DFT results

orthorhombic BaCaSn₂ (Pmmn), face: (0 0 1), rich: Sn by DFT (r2SCAN) -> E_surf of the most favourable (001) termination at the Sn-rich extreme 0.28 J/m², Φ_(001) for the lowest-energy termination at the Sn-rich limit 1.60 eV